compound	space group	system	functional	result
manganese(II,III) oxide	No. 141	-	r2SCAN+U	specific heat at 300 K 0.595 J/(g K)
Sr2AlGeP	P21/m	at 600 K	r2SCAN+rVV10	lattice thermal conductivity (a) 0.92 W/(m K); lattice thermal conductivity (b) 2.1 W/(m K); lattice thermal conductivity (c) 0.80 W/(m K)
HoCsSiS₄	No. 19	-	r2SCAN and r2SCAN+rVV10	static dielectric constant 8.9
Ba₇SnB₆O₁₈	No. 148	-	r2SCAN	highest phonon frequency 1345 cm-1; highest longitudinal phonon frequency at gamma 1345 cm-1; mean phonon frequency 445 cm-1; Debye temperature of the mean phonon frequency 854 K; widest phonon gap 200 cm-1; zero point energy 82.8 meV/atom
niobium oxytriiodide	No. 5	mobile holes (h⁺)	HSE06+SOC	Seebeck coefficient at 300 K (doping 1e+18 per cm³) 579 μV/K; Seebeck coefficient at 300 K (doping 1e+19 per cm³) 384 μV/K; Seebeck coefficient at 300 K (doping 1e+20 per cm³) 203 μV/K; Seebeck coefficient at 300 K (doping 1e+21 per cm³) 40 μV/K
BiTlP₂S₆	No. 4	temp. 300 K	r2SCAN	cubic forces at classical thermal displacements percent of harmonic 16; four phonon percent of heat carrying phonons scattering 19; tunnelling percent of conductivity 31
niobium oxytrichloride	No. 136	-	HSE06	electronic permittivity 3.99; refractive index 2.00; birefringence 0.240; reflectance below the gap 0.111; electronic polarisability 13.4 Å³ per formula unit
VTa₂O₆	No. 12	temp. 600 K	r2SCAN+U	frequency below which heat is carried (50%) 63 cm-1; frequency below which heat is carried (90%) 447 cm-1
HgC4N2H4Br2	C2/m	electrons	HSE06+SOC	highest power factor over relaxation time (300 K) 5.1 ×10¹⁰ W/(m K² s); highest power factor over relaxation time (600 K) 11 ×10¹⁰ W/(m K² s); highest power factor over relaxation time (900 K) 15 ×10¹⁰ W/(m K² s)
TiBaTeO₆	No. 149	-	r2SCAN	electron Frohlich coupling 3.22; electron polaron binding 187 meV; electron polaron mass 1.9 m_e; mean longitudinal polar phonon 58 meV
Al₄Sr	No. 139	Sr 3d core electrons, reference: strontium, in space group 225	r2SCAN	binding energy from the Fermi level 133.36 eV; binding energy shift -0.84 eV; initial state part of the shift -0.99 eV; screening part of the shift 0.15 eV
DyKS₂	No. 166	temp. 600 K	r2SCAN+rVV10	lattice thermal conductivity 2.4 W/(m K); isotopically pure lattice thermal conductivity 2.5 W/(m K); lattice thermal conductivity in 100 nm grains 1.9 W/(m K); lattice thermal diffusivity 1.5 mm²/s; isochoric heat capacity 1.61 MJ/(m³ K); heat capacity weighted anharmonic linewidth percent of frequency 3.4